With GGA-PBEsol, we obtain for a (10-10)-oriented slab of Ca2YGa6 (~13 Å thick ({11-20} of the parent hexagonal lattice)) a lattice parameter a of 3.802 Å, a lattice constant b of 7.530 Å, a mean nearest-neighbor separation of 2.732 Å and a thickness t measured between outermost atomic centres of 11.21 Å.
With r²SCAN+D3(BJ), we obtain for a neutral iodine monovacancy (next to 1 Zr) in CuZrI6 (space group C2) (calculated in a cell of 32 atoms) a computed widest gap in the density of states around EF of 1.378 eV and a computed ε(lowest unoccupied) − ε(highest occupied) of 0.123 eV.
With r²SCAN, we obtain for SrLaY2Co (space group P2/m) a lattice parameter a of 5.346 Å, a lattice constant b of 5.550 Å and a c of 5.551 Å.
With r²SCAN, we obtain for a two-dimensional (2D) nanosheet of NbW2S4Te2 (space group Cm) (2-layer) a vacuum work function of 5.48 eV.
With PET-OMat-S (machine-learned potential), we obtain for a neutral Rh vacancy in Hf2Rh (space group Fd-3m) (24-atom cell, Rh-rich) a ΔEf of 3.09 eV.
Calculations on a (101)-oriented surface of scheelite-type yttrium vanadate (space group I41/a) (9.1-Å-thick slab) with N12 yield an electron affinity of 2.89 eV.
With PET-MAD-S 1.6 (machine-learned potential), we obtain for Ga2GeTe (space group I-42d) a bulk modulus B of 54 GPa.
Calculations on a two-dimensional (2D) nanosheet of Cr2Se2ClI (space group Pmm2) (1-layer slab) with MS-B86bl yield a magnetization M of 1.00 μ_B/atom.
Calculations on ZrCuSn (space group P-6m2) with GGA-PBEsol yield a lowest q = 0 optical phonon frequency ν_opt (minus sign if imaginary) of 81.07 1/cm.
Calculations on a (10-10)-oriented surface of Fe3As (space group P63/mmc) (8.7-Å-thick slab) with GGA-PBEsol yield a vacuum work function of 4.60 eV.
With GGA-PBEsol, we obtain for the (110) surface of La2NSeF (space group C2/m) (11.4 Å film) a computed direct band gap of 1.957 eV.
Calculations on a zinc dopant on a tin site (site 1 of 2) in Au4Ag5InSn2 (space group P3m1) (substitution level 1/8) with PET-OMAD-S (machine-learned potential) yield a substitution energy E_sub of -0.56 eV.
Calculations on a hafnium dopant on a titanium site in TiRh4Zn2Al (space group P4/mmm) (substitution level 1/4) with GGA-PBEsol yield a substitution energy E_sub of -0.12 eV.
With r²SCAN, we obtain for a (11-20)-oriented surface of RbGeSbBr6 (space group P312) (3.6-Å-thick slab) a VBM depth below vacuum of 6.21 eV.
Calculations on a (100)-oriented surface of Sc4SbTe3 (space group I4/mmm) (5.8-Å-thick slab) with HSE yield a vacuum work function of 3.56 eV.
Calculations on In2Al5P3Sb4 (space group Cm) with LDA yield a computed ε(lowest unoccupied) − ε(highest occupied) of 0.000 eV.
Calculations on a germanium dopant on an aluminum site in TiPtAl (space group P63/mmc) (substitution level 1/12) with GGA-PBEsol yield a density of states within about 0.4 eV of the Fermi energy of 0.722 states/eV per atom.
With r²SCAN, we obtain for AgIn2SbSe2 (space group I-4m2) a mass density of 5.608 g/cc, a mean nearest-neighbor separation of 2.684 Å and a mean interatomic distance between silver and its 4 nearest neighbouring atoms of 2.659 Å.
With HSE, we obtain for a phosphorus dopant on a sulfur site (site 3 of 5) in MgPb2Sn2S5 (space group R3m) (substitution level 1/15) a computed ε(lowest unoccupied) − ε(highest occupied) of 0.000 eV.
Calculations on a (100)-oriented surface of ZrCoGe (space group P4/nmm) (5.7-Å-thick slab) with GGA-PBEsol yield a surface energy per unit area of 2.31 J/m2.
With optPBE-vdW, we obtain for a (010)-oriented slab of strontium metatantalate (SrTa2O6) (≈8-Å-thick layer, indices in the ordered crystal's lattice basis) an electron affinity of 2.94 eV.
Calculations on Sc3Au2Zn4 (space group C2/m) with GGA-PBEsol yield an E_form of -0.56 eV per atom.
With GGA-PBEsol, we obtain for Sc6IrCo5 (space group C2/m) (remark: doubtful) a largest atomic spin magnetic moment of 0.183 μ_B.
Calculations on a neutral phosphorus monovacancy in MgMnVP2O8F2 (space group P-1) (30 atoms per supercell, pure elements as reference) with GGA-PBEsol yield a ΔEf of 6.66 eV.